First-principles data

Q: What does r²SCAN give for cubic barium difluoride?
A: The bulk modulus B is 61 GPa.
In the lab, it shows a bulk modulus of 57 GPa (cubic, polycrystal, 293 K).

Q: What does r2SCAN+rVV10 give for CdSnAsP in I212121?
A: The bulk modulus B is 62 GPa.

Task: estimate the r2SCAN+rVV10 result for Na<sub>2</sub>SnGeI<sub>3</sub>Br<sub>3</sub> in #146.
Answer: bulk modulus B 18 GPa

Q: What does r²SCAN give for CuBeSi in #216?
A: The bulk modulus B is 116 GPa.

Task: estimate the r2SCAN+rVV10 result for platinum(IV) sulfide (PtS<sub>2</sub>) in #227.
Answer: bulk modulus B 62 GPa

Q: What does r²SCAN give for Pd<sub>5</sub>Te<sub>4</sub> in #25?
A: The bulk modulus B is 40 GPa.

Q: What does r²SCAN give for ScOs<sub>2</sub>B in #63?
A: The bulk modulus B is 242 GPa.

Task: estimate the r²SCAN result for Mg<sub>9</sub>Si<sub>5</sub> in #176.
Answer: bulk modulus B 62 GPa

Task: estimate the PBEsol result for hexagonal PrAu3Tl2 in P6_3/mmc, No. 194.
Answer: bulk modulus B 80 GPa

Q: What does r²SCAN give for TiVFe<sub>4</sub>Ge<sub>2</sub> in #166?
A: The bulk modulus B is 150 GPa.

Q: What does r²SCAN give for MgCoIn in #131?
A: The bulk modulus B is 75 GPa.

Q: What does r²SCAN give for BaZn<sub>3</sub>S<sub>4</sub> in #121?
A: The bulk modulus B is 54 GPa.

Task: estimate the r²SCAN result for SrZn<sub>2</sub>N<sub>2</sub> in #164.
Answer: bulk modulus B 122 GPa

Q: What does r2SCAN+rVV10 give for Rb2KCu3P2 in R-3m?
A: The bulk modulus B is 29 GPa.

Task: estimate the r2SCAN+rVV10 result for BaSnN<sub>2</sub> in #166.
Answer: bulk modulus B 130 GPa

Task: estimate the r2SCAN+rVV10 result for marcasite-type RuSb2 in Pnnm.
Answer: bulk modulus B 131 GPa

Task: estimate the r2SCAN+rVV10 result for Tl3InTeSe3 in Cm.
Answer: bulk modulus B 29 GPa

Q: What does r²SCAN give for CsAgGe<sub>2</sub>Cl<sub>6</sub> in #205?
A: The bulk modulus B is 10 GPa.

Q: What does r2SCAN+rVV10 give for NaAcS2 in I41/amd?
A: The bulk modulus B is 44 GPa.

Task: estimate the r2SCAN+rVV10 result for RbLaIn4I8 in P1.
Answer: bulk modulus B 16 GPa

Q: What does r²SCAN give for Cs2Cd5SnSe8 in C2/c?
A: The bulk modulus B is 28 GPa.

Q: What does r²SCAN give for LaB2C2 in P4/mbm?
A: The bulk modulus B is 169 GPa.

Task: estimate the r2SCAN+rVV10 result for Sn<sub>3</sub>Te<sub>2</sub>Se in #62.
Answer: bulk modulus B 27 GPa

Task: estimate the r²SCAN result for CaC2-type barium dioxide.
Answer: bulk modulus B 77 GPa
When BaO2 (I4/mmm) is measured, the bulk modulus is 105 GPa.